compound	symmetry	method	remark	formation energy per atom [eV atom⁻¹]
AlGe5Ru4	Amm2, no. 38	GGA-PBEsol	-	-0.21
Hf2Ta2Te3SSe4	Cm	PET-MAD-S 1.6 (machine-learned potential)	doubtful: it includes the strain energy of another functional's geometry	-1.03
As2K2PbSn	P3m1, no. 156	GGA-PBEsol	-	-0.35
AlCuRhSc	F-43m, no. 216	r2SCAN meta-GGA	-	-0.73
CoPt3Se6	R-3	rVV10	doubtful: it includes the strain energy of another functional's geometry	-0.16
Fe4NiPt4	I4/mmm, no. 139	BEEF-vdW	doubtful: it includes the strain energy of another functional's geometry	-0.11
As3BiO4Se3	Amm2, no. 38	SCAN+rVV10	doubtful: it includes the strain energy of another functional's geometry	-0.54
Cu2TaTi3V6	R3m, no. 160	r²SCAN+SOC	doubtful: it includes the strain energy of another functional's geometry	0.00